Simulation summary

tetragonal HfTaSr2O6 (P4/mmm, No. 123), at 5 GPa by DFT-LDA => electronic DOS in a window of about ±0.2 eV centered on the Fermi energy 0.198 states/eV per atom
Ge2Bi3SbTe8, 2D sheet, -3% biaxial strain in its plane by HSE06@PBE => theoretical direct band gap 1.246 eV